First-principles data

Crystal  Symmetry  Theory  Result
LaPd4Si12  Im-3  r²SCAN  mean La Bader volume 21.2 Å³; mean Pd Bader volume 19.9 Å³; mean Si Bader volume 16.1 Å³
Fe2GeTa  Fm-3m  r²SCAN  formation enthalpy -0.10 eV atom⁻¹
SrIr2B2  Fddd  r²SCAN  elastic modulus c11 221 GPa; elastic modulus c12 138 GPa; elastic modulus c13 161 GPa; elastic modulus c22 314 GPa; elastic modulus c23 108 GPa; elastic modulus c33 257 GPa
AuCoLa6Rh2  R3  r²SCAN  reflectivity for light of wavelength 450 nm 52 %; reflectivity for light of wavelength 550 nm 53 %; reflectivity for light of wavelength 633 nm 54 %; reflectivity for light of wavelength 650 nm 54 %